Formula & Case & Theory & Remark & Arrhenius desorption activation energy of the intact molecule at 400 °C [eV] & Common logarithm of k$_{des}$ in s⁻¹ for the molecularly adsorbed species leaving intact at 250 °C & Common logarithm of k$_{des}$ in s⁻¹ for the molecularly adsorbed species leaving intact at 400 °C & Common logarithm of k$_{des}$ in s⁻¹ for the molecularly adsorbed species leaving intact at 550 °C \\
\hline
amorphous SiO$_{2}$ surface with an OH density of 4.1 nm⁻² & MoO2Cl2 adsorbed on a full inhibitor layer of tris(dimethylamino)(methyl)silane (bound by SiMe(NMe2)3 + H* → SiC5H15N2* + C2H7N; 1.4 per nm²), less one molecule per cell,, simulation cell cross-section 1.45 nm² & transition-state theory on optB88-vdW//r2SCAN+rVV10 & not checked against measurements; one patch of a glass that a learned potential made; the slab has a lower form; with estimated vibrations & 0.89 & 9.6 & 11.6 & 12.8 \\